| crystal | system | theory | remark | core-level Se 3d binding-energy shift (relative to the perfect crystal) [eV] |
|---|---|---|---|---|
| sphalerite zinc(II) selenide | Li replacing Zn, charge -1, atom: Se with 3 Zn at 2.41 Å and 1 Li at 2.47 Å, 2.5 Å from the defect | PBEsol ΔSCF on r2SCAN geometries | such values missed their lab check, which had only other elements | -0.68 |